DFT results

Q: What does r²SCAN give for MgAuF5 (P-1)?
A: The cell parameter a is 3.808 Å, the b-axis lattice constant is 4.983 Å and the c-axis lattice parameter is 5.401 Å.

Q: What does r²SCAN give for Al3Ga2N2P3 (P1, No. 1)?
A: The cell parameter a is 3.560 Å, the b-axis lattice constant is 4.929 Å and the c-axis lattice parameter is 9.576 Å.